Calculated properties

half-Heusler MgCuSb | DFT-r2SCAN | electrons per atom (filled shells, Cu 3d): 9.8 | band centre from the Fermi level (filled shells, Cu 3d): -4.06 eV | electrons per atom (filled shells, Sb 5s): 1.8 | band centre from the Fermi level (filled shells, Sb 5s): -10.25 eV | electrons per atom (filled shells, Sb 5p): 4.5 | band centre from the Fermi level (filled shells, Sb 5p): -3.70 eV
TiO [P1] | r²SCAN+U | electrons per atom (filled shells, Ti 3d): 2.5 | band centre from the Fermi level (filled shells, Ti 3d): -2.79 eV | electrons per atom (filled shells, O 2p): 5.0 | band centre from the Fermi level (filled shells, O 2p): -6.48 eV
BaLa2O4 [Fd-3m] | DFT-r2SCAN | electrons per atom (filled shells, O 2p): 4.9 | band centre from the valence band top (filled shells, O 2p): -0.95 eV
Na2GdIO6 [P2_1/c, No. 14] | DFT-r2SCAN | electrons per atom (filled shells, O 2p): 5.0 | band centre from the valence band top (filled shells, O 2p): -1.96 eV
Mg2Zr2Ag [I4/mmm, No. 139] | DFT-r2SCAN | electrons per atom (filled shells, Zr 4d): 3.2 | band centre from the Fermi level (filled shells, Zr 4d): -1.48 eV | electrons per atom (filled shells, Ag 4d): 9.9 | band centre from the Fermi level (filled shells, Ag 4d): -5.40 eV
Sr2Ir4Ge3Sb [P-4m2] | DFT-r2SCAN | electrons per atom (filled shells, Ir 5d): 8.2 | band centre from the Fermi level (filled shells, Ir 5d): -2.94 eV | electrons per atom (filled shells, Ge 4s): 1.5 | band centre from the Fermi level (filled shells, Ge 4s): -9.36 eV | electrons per atom (filled shells, Ge 4p): 2.9 | band centre from the Fermi level (filled shells, Ge 4p): -3.96 eV
KOsH2Cl8 [P-1, No. 2] | r²SCAN+rVV10 | electrons per atom (filled shells, Cl 3p): 5.3 | band centre from the valence band top (filled shells, Cl 3p): -2.09 eV
Ta4CTe8 [Pbam] | r²SCAN+rVV10 | electrons per atom (filled shells, Te 5p): 4.1 | band centre from the Fermi level (filled shells, Te 5p): -3.31 eV
Ca5Al2 [Ibam, No. 72] | DFT-r2SCAN | electrons per atom (filled shells, Al 3p): 3.8 | band centre from the Fermi level (filled shells, Al 3p): -0.94 eV
Y2RuRhAl [Imm2, No. 44] | DFT-r2SCAN | electrons per atom (filled shells, Y 4d): 1.9 | band centre from the Fermi level (filled shells, Y 4d): -2.26 eV | electrons per atom (filled shells, Ru 4d): 7.6 | band centre from the Fermi level (filled shells, Ru 4d): -1.89 eV | electrons per atom (filled shells, Rh 4d): 8.5 | band centre from the Fermi level (filled shells, Rh 4d): -2.51 eV
MgCrTeO6 [P-31c, No. 163] | DFT-r2SCAN | electrons per atom (filled shells, Cr 3d): 3.9 | band centre from the Fermi level (filled shells, Cr 3d): -2.76 eV | electrons per atom (filled shells, Te 5s): 0.7 | band centre from the Fermi level (filled shells, Te 5s): -10.29 eV | electrons per atom (filled shells, Te 5p): 1.2 | band centre from the Fermi level (filled shells, Te 5p): -6.33 eV
Sc3Pd2Pt [P-3m1] | DFT-r2SCAN | electrons per atom (filled shells, Sc 3d): 1.8 | band centre from the Fermi level (filled shells, Sc 3d): -2.69 eV | electrons per atom (filled shells, Pd 4d): 9.3 | band centre from the Fermi level (filled shells, Pd 4d): -3.67 eV | electrons per atom (filled shells, Pt 5d): 9.0 | band centre from the Fermi level (filled shells, Pt 5d): -3.95 eV
CaFe2Cl8 [C2/c, No. 15] | r²SCAN+U+rVV10 | electrons per atom (filled shells, Fe 3d): 5.8 | band centre from the valence band top (filled shells, Fe 3d): -5.16 eV | electrons per atom (filled shells, Cl 3p): 5.6 | band centre from the valence band top (filled shells, Cl 3p): -1.40 eV
C36H28Fe3N10S2 [P-1] | r²SCAN+rVV10 | electrons per atom (filled shells, Fe 3d): 6.6 | band centre from the valence band top (filled shells, Fe 3d): -0.98 eV | electrons per atom (filled shells, C 2p): 2.7 | band centre from the valence band top (filled shells, C 2p): -5.75 eV | electrons per atom (filled shells, N 2p): 3.1 | band centre from the valence band top (filled shells, N 2p): -5.74 eV
Ba4Rh2Ag5 [P2/m, No. 10] | DFT-r2SCAN | electrons per atom (filled shells, Ba 5p): 6.0 | band centre from the Fermi level (filled shells, Ba 5p): -13.85 eV | electrons per atom (filled shells, Rh 4d): 8.8 | band centre from the Fermi level (filled shells, Rh 4d): -1.70 eV | electrons per atom (filled shells, Ag 4d): 9.9 | band centre from the Fermi level (filled shells, Ag 4d): -4.82 eV
GdAgO2 [P6_3/mmc, No. 194] | DFT-r2SCAN | electrons per atom (filled shells, Ag 4d): 9.7 | band centre from the valence band top (filled shells, Ag 4d): -2.48 eV | electrons per atom (filled shells, Gd 5d): 1.2 | band centre from the valence band top (filled shells, Gd 5d): -2.70 eV | electrons per atom (filled shells, Gd 4f): 7.1 | band centre from the valence band top (filled shells, Gd 4f): -2.43 eV
Na2BeGe2O6 [Fdd2] | DFT-r2SCAN | electrons per atom (filled shells, Ge 4s): 0.5 | band centre from the valence band top (filled shells, Ge 4s): -6.98 eV | electrons per atom (filled shells, Ge 4p): 1.0 | band centre from the valence band top (filled shells, Ge 4p): -3.77 eV | electrons per atom (filled shells, O 2p): 5.1 | band centre from the valence band top (filled shells, O 2p): -1.98 eV
Hf4Zn2CN [P-3m1, No. 164] | DFT-r2SCAN | electrons per atom (filled shells, Hf 5d): 3.0 | band centre from the Fermi level (filled shells, Hf 5d): -2.61 eV | electrons per atom (filled shells, Zn 3d): 9.9 | band centre from the Fermi level (filled shells, Zn 3d): -6.92 eV | electrons per atom (filled shells, C 2p): 3.4 | band centre from the Fermi level (filled shells, C 2p): -3.48 eV
La6Sb5Se [C2/m, No. 12] | r²SCAN+rVV10 | electrons per atom (filled shells, La 5d): 2.0 | electrons per atom (filled shells, La 4f): 0.2 | band centre from the Fermi level (filled shells, La 4f): -1.79 eV | electrons per atom (filled shells, Sb 5s): 1.5 | band centre from the Fermi level (filled shells, Sb 5s): -8.99 eV | electrons per atom (filled shells, Sb 5p): 3.7
ScAgAu2Zn2 [P-3m1, No. 164] | DFT-r2SCAN | electrons per atom (filled shells, Sc 3d): 2.0 | band centre from the Fermi level (filled shells, Sc 3d): -2.36 eV | electrons per atom (filled shells, Ag 4d): 9.8 | band centre from the Fermi level (filled shells, Ag 4d): -5.06 eV | electrons per atom (filled shells, Au 5d): 9.7 | band centre from the Fermi level (filled shells, Au 5d): -5.04 eV
Ni2RuSe4 [P-1] | DFT-r2SCAN | electrons per atom (filled shells, Ni 3d): 8.7 | band centre from the Fermi level (filled shells, Ni 3d): -2.24 eV | electrons per atom (filled shells, Ru 4d): 7.1 | band centre from the Fermi level (filled shells, Ru 4d): -2.51 eV | electrons per atom (filled shells, Se 4p): 4.3 | band centre from the Fermi level (filled shells, Se 4p): -4.29 eV
La2Pd4Zn3 [Cmce, No. 64] | DFT-r2SCAN | electrons per atom (filled shells, Zn 3d): 10 | band centre from the Fermi level (filled shells, Zn 3d): -7.38 eV
Hf4PtGa [P4/mcc, No. 124] | DFT-r2SCAN | electrons per atom (filled shells, Hf 5d): 3.0 | band centre from the Fermi level (filled shells, Hf 5d): -1.60 eV | electrons per atom (filled shells, Pt 5d): 8.8 | band centre from the Fermi level (filled shells, Pt 5d): -4.41 eV | electrons per atom (filled shells, Ga 4s): 1.0 | band centre from the Fermi level (filled shells, Ga 4s): -6.69 eV
YGaIrO6 [P-31c] | DFT-r2SCAN | electrons per atom (filled shells, Ir 5d): 6.0 | band centre from the valence band top (filled shells, Ir 5d): -4.94 eV | electrons per atom (filled shells, O 2p): 4.9 | band centre from the valence band top (filled shells, O 2p): -3.09 eV